Computed values

Zr5Bi (Cmmm) by r²SCAN+D3(BJ) (remark: doubtful: it includes the strain energy of another functional's geometry) => ΔHf -0.19 eV/atom